DFT results

| crystal | symmetry | theory | result |
|---|---|---|---|
| intermetallic Ba2MgAg3Sn4 | P-4m2, tetragonal | r²SCAN | modulus of elasticity in shear 22.7 GPa; Young's modulus 59.2 GPa; Poisson's coefficient ν 0.31; ρ_calc 6.67 g cm⁻³; bulk modulus B 51.0 GPa; universal anisotropy factor A_U 0.38 |
| Na5CuO2Se | P4/mmm, tetragonal | r²SCAN + spin-orbit coupling | r2SCAN+SOC band gap 1.88 eV |
| intermetallic ZrAl | Pbcm, orthorhombic | r²SCAN | real permittivity ε′ at 633 nm -0.02; imaginary part of the relative permittivity at 633 nm 21 |
| intermetallic CaY3Pt4 | Pm, monoclinic | r²SCAN | λ_dip (reflectance) 530 nm; reflectance at the dip 43 % |
| intermetallic Y2Au2Sn | P42/mnm, tetragonal | r²SCAN | volume 23.4 Å3/atom |
| calcium cobalt platinum silicide (CaCo2PtSi2) | Imma, orthorhombic | r²SCAN | distance between the nearest cobalt and silicon atoms 2.26 Å; distance between the nearest platinum and silicon atoms 2.48 Å; distance between the nearest calcium and silicon atoms 3.00 Å |
| intermetallic Sc5Mg2Co2 | Cmce, orthorhombic | r²SCAN | per-atom electron population of the occupied Sc(3d) states 1.9; DOS-weighted average of E − E_F over occupied Sc 3d states -1.47 eV; per-atom electron population of the occupied Co(3d) states 8.0; DOS-weighted average of E − E_F over occupied Co 3d states -1.95 eV |
| Zr2InC MAX phase | P63/mmc, hexagonal | r²SCAN | per-atom electron population of the occupied Zr(4d) states 2.9; DOS-weighted average of E − E_F over occupied Zr 4d states -2.34 eV; per-atom electron population of the occupied In(5s) states 1.2; DOS-weighted average of E − E_F over occupied In 5s states -5.14 eV; per-atom electron population of the occupied In(5p) states 2.2; DOS-weighted average of E − E_F over occupied In 5p states -2.14 eV |
| Ni4PtZn5 | P4/mmm | r²SCAN | L* value 80; CIELAB a* 0.00; b* 12; C* value in CIELAB color space 12 |
| Cu2InSn | Pmm2 | r²SCAN | ρ × λ (worst axis) 13.2 ×10⁻¹⁶ Ω m² |
| intermetallic Ti2MnRh9 | P4/mmm, tetragonal | r²SCAN | DOS at E_F 0.89 per eV per atom |
| Ba2LaSbO6 | Fm-3m, cubic | r²SCAN | elastic constant C11 256 GPa; elastic constant C12 68.2 GPa; elastic constant C44 39.7 GPa |
| Pb4AtBr7 | P3m1, trigonal | r²SCAN+rVV10 | volume 36.2 Å3/atom |
| sodium copper magnesium bromide (Na2CuMgBr5) | Cmc21, orthorhombic | HSE | calculated bandgap 3.36 eV |
| SrAu2SiS4 | I222, orthorhombic | r²SCAN+rVV10 shifted to the HSE06 gap | calculated offset of the absorption onset above the band gap 1.18 eV; photon energy at which the direct absorption coefficient reaches 10 μm⁻¹ 3.28 eV; linear absorption coefficient (direct transitions, 589 nm) 0.00 per μm; ideal solar cell efficiency for a 0.5 μm thick absorber with direct absorption only 6.2 % |
| hafnium tin fluoride (HfSnF6) | Fm-3m, cubic | r²SCAN | elastic constant C11 124 GPa; elastic constant C12 19.8 GPa; elastic constant C44 3.4 GPa |